Computed values

1. BiAsO3 (P21/c): r2SCAN + spin-orbit coupling valence-band spin splitting Δv 0.00 meV, k-linear spin-splitting coefficient of the valence band 0.00 eV Å, energy separation of the spin-split conduction bands 0.00 meV, conduction-band spin-splitting constant α 0.00 eV Å